DFT results

Within LAK ΔSCF on r2SCAN geometries, a Ta atom (bonded to 1 H at 1.88 Å, 1 O at 2.06 Å and 5 N at 2.11 to 2.40 Å; bonded to the added H; 0.4 Å outside the electrode's outer plane) at H on O's site (1.9 Å into the amorphous HfO2 from the electrode's outer plane) in a stack of TaN(001)–amorphous HfO2–TaN(001) junction with O added at an areal density of 4.8 nm⁻² (remark: atoms' shifts narrowly missed their lab check; one small model of the interface; the stack has a lower, rebuilt form; includes a wider rearrangement of the stack; atoms move off their sites) is found to have a Ta 4f binding energy shift with respect to the same atom without the defect of -0.53 eV.